Calculated properties

Calculations on the gas-phase protolysis VCl4 + HCOOH → V(HCOO)Cl3 + HCl with ωB97X-D3(BJ) yield a V-O distance (new bond, first product) of 1.95 Å, a MBO of the newly formed V–O bond in product 1 of 1.20, a Hirshfeld stockholder charge on the first product's vanadium atom of 0.39 e, a H-Cl bond length in the second product (bond formed by the reaction) of 1.28 Å and a Mayer bond order between the newly bonded H and Cl atoms in the second product of 0.99.